According to r²SCAN, the (1 0 0) surface of BaCaAg [P2_1/c] (terminated by Ca over Ag) has a surface energy σ of 0.50 J/m2.
At the r2SCAN+U level, the (1 1 0) surface of ZnGa2VO6 [C2/c] (terminated by O over O and V) shows a surface energy σ of 0.67 J/m2.
According to r2SCAN+rVV10, the (1110) surface of Mg3Hg2Se5 [I-4m2] (terminated by Mg3Hg2Se5 over Mg3Hg2Se5) has a surface energy σ of 0.49 J/m2.
At the r²SCAN level, the (1 1 0) surface of HfNiIrAl [F-43m] (terminated by HfNiIrAl over HfNiIrAl) shows a surface energy σ of 1.93 J/m2.